At the SCAN+rVV10 level, a (110) slab of CoIrGe₂ [Fm-3m] (d_slab = 8.5 Å) (remark: doubtful: it includes the strain energy of another functional's geometry) shows a γ_surf of 1.15 J m-2.
According to HSE06, a (100) slab of AlTi₄ [Imma] (d_slab = 6.6 Å) (remark: doubtful: it includes the strain energy of another functional's geometry) has a γ_surf of 2.12 J m-2.